Simulation summary

double perovskite NbInCa2O6, (001) facet, outermost layer 2 O, subsurface InNb, from the bulk band edges by DFT (r2SCAN) -> IP 6.64 eV